r²SCAN with HSE06 band edges predicts that Nb_Ti in double perovskite lanthanum magnesium titanate (remark: further charges may be stable) has a charge-state transition level (+/0) referenced to the VBM of 4.16 eV and a charge-state transition level (+/0) under the CBM of 0.78 eV.
r2SCAN meta-GGA gives shandite-type Pd₃Tl₂S₂ (101̄1) (top layer a half-occupied layer of PdTl, then S) a surface energy γ of 0.76 J m-2.